Calculated properties

compound  symmetry  system  functional  remark  result  expt.
orthorhombic LaIn<sub>2</sub>  No. 74  -  DFT (PBEsol)  -  electron-phonon coupling constant λ 0.447; electrons' mean free path at 300 K 3.508 nm  -
tetragonal TaV  No. 129  4/4 SL  DFT (r2SCAN)  -  density of states within about 0.4 eV of the Fermi level 1.331 states/eV per atom  -
hcp rubidium  -  -  DFT (r2SCAN)  -  density 1.486 g/cm³; mean distance to the nearest neighbour 5.128 Å; lattice constant a 5.128 Å; shortest distance from Rb to another atom 5.128 Å  Rb (cubic, Im-3m): density = 1.53 g/cm³
tetragonal La<sub>2</sub>Pd<sub>2</sub>PBiO<sub>2</sub>  No. 99  -  SevenNet-0 (machine-learned potential)  doubtful: it relaxed to a cell whose proportions differ from the given one's by over 8%  volume 20.8 Å³/atom  -
tetragonal CsPb<sub>2</sub>F<sub>5</sub>  No. 139  uniaxial [100] strain of -1.6%  PET-MAD-S 1.6+D3(BJ) (machine-learned potential)  -  energy relative to the unstrained cell 1.154 meV/atom; uniaxial stress, positive in tension -1.178 GPa  -
CsRbCaCl4  I4mm  -  hybrid DFT (HSE06)  -  calculated band gap 6.31 eV  -
monoclinic CdHgBi<sub>2</sub>As<sub>2</sub>  No. 6  -  hybrid DFT (HSE06)  -  density of states within about 0.4 eV of the Fermi level 0.287 states/eV per atom; energy of mixing from HgBiAs and CdBiAs in the P3m1 structure 6.314 meV/atom  -
monoclinic ordered InP<sub>0.5</sub>Sb<sub>0.5</sub>  No. 8  -  DFT (r2SCAN)  -  mean distance from P to its 4 nearest neighbours 2.593 Å  -
monoclinic MgCdHgSe<sub>3</sub>  No. 8  -  DFT (r2SCAN)  -  hole mass (harmonic mean over directions) 0.281 m_e  -
orthorhombic TaMoSi<sub>2</sub>  No. 25  -  MS1  -  volume 15.1 Å³/atom  -
rhombohedral Mg<sub>4</sub>RhPd<sub>2</sub>Au  No. 166  uniaxial [0001] strain of +1%  r²SCAN+SOC  -  volume 15.8 Å³/atom  -
Al4CoNi  P2/m  -  DFT (r2SCAN)  -  density 4.895 g/cm³; mean distance to the nearest neighbour 2.498 Å; mean distance from Co to its 12 nearest neighbours 2.649 Å  -
orthorhombic MgCu<sub>2</sub>SiS<sub>2</sub>Se<sub>2</sub>  No. 42  -  DFT (PBEsol)  without LO-TO splitting  highest zone-center phonon frequency 462 cm-1  -
orthorhombic Sc<sub>5</sub>YN<sub>6</sub>  No. 47  -  PET-OMAD-S (machine-learned potential)  -  volume 11.7 Å³/atom  -
1T-platinum(IV) sulfide  -  [1-100]–[0001] shear strain: +1.12%  HSE06+D3  -  lowest optical phonon at the zone centre (negative if imaginary) 326.2 cm⁻¹  -
Pb3Sn3Se2S4  P1  -  PBE0  doubtful: it includes the strain energy of another functional's geometry  energy of mixing from PbSnSe2 and PbSnS2 in the R3m structure 3.602 meV/atom  -